K2NiF4-type Ba2RuO4 (space group I4/mmm), under uniaxial strain of +2% in the [100] direction, other dimensions fixed by DFT (PBEsol) → density of states within about 0.2 eV of the Fermi energy 0.599 states/eV per atom, E(ε) − E(0) 3.145 meV per atom, axial stress under uniaxial loading (tensile positive) 3.707 GPa
ScP (space group Fm-3m), on the lattice of PrP by DFT (PBE) → density of states within about 0.2 eV of the Fermi energy 0.112 states/eV per atom, Hill-averaged shear modulus GH 23.03 GPa, Hill Young's modulus EH 51.63 GPa, elastic stiffness constant C11 34.38 GPa, elastic stiffness constant C12 16.84 GPa, elastic stiffness constant C44 42.96 GPa
SbAs7 (space group Pm), biaxially strained by +1.5% in the (100) plane by r²SCAN+rVV10 (remark: doubtful) → density of states within about 0.2 eV of the Fermi energy 0.084 states/eV per atom
CsCl-type CaTl, [001]–[110] shear strain: +1.12% by PBE+D3(BJ) → density of states within about 0.2 eV of the Fermi energy 0.483 states/eV per atom, Fermi velocity averaged over the Fermi surface 9.308 10⁵ m/s, E(ε) − E(0) 0.384 meV per atom, shear stress 0.382 GPa